Within HSE06 with spin-orbit coupling, ZnGaAsPo [R3m] is found to have a band gap by HSE06 with spin-orbit coupling of 0.00 eV.
Hg6SiPo4S4 [F-43m, cubic] was studied in HSE06 with spin-orbit coupling, where its band gap by HSE06 with spin-orbit coupling equals 0.00 eV and its inversion energy by HSE06 (negative if inverted) equals -0.27 eV.
La2PtBiSb [P-6m2, hexagonal] was studied in HSE06 with spin-orbit coupling, where its band gap by HSE06 with spin-orbit coupling equals 0.00 eV and its inversion energy by HSE06 (negative if inverted) equals -0.35 eV.